DFT results

| Crystal | Space group | Case | Functional | Remark | Result |
|---|---|---|---|---|---|
| Sc in place of one Si atom 0.4 Å below the Si-terminated NbSi2(10-12) surface | - | - | rev-vdW-DF2 | - | height of Sc above the clean surface's top atoms 0.11 Å; displacement of Sc from the lattice site 0.52 Å; distance from Sc to the nearest Si 2.77 Å; distance from Sc to the nearest Nb 2.86 Å; Bader charge of Sc 1.11 e; largest displacement of a host atom 0.13 Å |
| gaseous Pt(C2H5)(CH3)(cod) | - | cod: 1,5-cyclooctadiene | ωB97X-D3(BJ) | - | dipole moment 3.82 D |
| Al+V co-substituted HfO₂ with the tetragonal P42/nmc structure (cation-site fractions: 9.38% Al, 9.38% V) | - | zero stress, one Hf₂₆Al₃V₃O₆₄ special quasirandom structure (SQS) | DFT-LDA | the same calculation in r2SCAN+rVV10 missed its lab check; the tetragonal cell is distorted, and is tetragonal only on average | energy relative to the polar Pca21 phase -31.3 meV per formula unit |
| MFM capacitor at 0 V (ferroelectric: tetragonal P4mm PbTiO₃ (001), both electrodes: Ag (001)) | - | abrupt interfaces, fcc Ag strained to match a single-domain film of 16 cation planes, TiO₂-terminated below and PbO-terminated above, P_up state formed spontaneously from P_down | PBEsol on r²SCAN+rVV10 geometries | the same calculation in HSE06 missed its lab check; the electrode is strained by up to 5.0%; sensitive to the k-mesh; a band edge is near the Fermi level in r2SCAN+rVV10, so carriers may spill into the film | electron barrier (interface that the polarization points away from) 0.90 eV; electron barrier (interface that the polarization points toward) 0.09 eV; hole barrier (interface that the polarization points away from) 0.75 eV; hole barrier (interface that the polarization points toward) 1.56 eV |
| Ru | Fm-3m | in uniaxial strain normal to (110), lateral lattice held | r2SCAN meta-GGA | run without spin, though a magnetic state lies lower at the highest stress; past the first instability in r2SCAN | strain energy (at 6% tensile strain) 80.1 meV/atom; strain energy (at 9% tensile strain) 166.4 meV/atom; strain energy (at 12% tensile strain) 273.1 meV/atom; strain energy (at 15% tensile strain) 394.0 meV/atom; strain energy (at 18% tensile strain) 523.8 meV/atom; strain energy (at 21% tensile strain) 658.7 meV/atom |
| cubic GaSb | No. 216 | antimony recoil atom, 144-atom simulation box at 0 K, one trajectory at recoil energy 14.3 eV, 4 bonded Ga neighbours, knock-on along [-0.2 -1 -0.57] at 29° to the direction towards one of them, Ga atom 2.3 Å forward along the recoil axis and 1.3 Å off it | r²SCAN molecular dynamics | - | distance of the struck atom from its site (at 7.58 fs) 0.36 Å; distance of the struck atom from its site (at 10 fs) 0.47 Å; distance of the struck atom from its site (at 15.01 fs) 0.69 Å; distance of the struck atom from its site (at 23.38 fs) 1.02 Å; distance of the struck atom from its site (at 33.57 fs) 1.33 Å; distance of the struck atom from its site (at 52.34 fs) 1.80 Å |
| Hf replacing Si near the interface of HfO₂ on Si(001) | - | 2.7 Å into the Si from interface 2, the lower (001) face of Si against HfO2, at a site bonded to 4 Si | TASK | one site in one model; one charge is only metastable; not converged with the cell's size | transition level above valence band of Si (+1/0) -0.34 eV; transition level above valence band of Si (0/-1) 1.15 eV |
| a-In-Zn-O (cation ratio In:Zn = 1:5) | - | O atom (bonded to 1 In and 3 Zn; 3.15 Å from the defect) at interstitial H (charge -1; as H on metal; nearest metals Zn at 1.6 Å, Zn at 1.8 Å, Zn at 2.2 Å, Zn at 3.3 Å and Zn at 3.3 Å) | HSE06 on r²SCAN geometries | such values missed their lab check; a learned potential made the glass; usually not the lowest form at this charge; includes a lasting rearrangement of the glass | quadrupole coupling C_Q of ¹⁷O -2.28 MHz |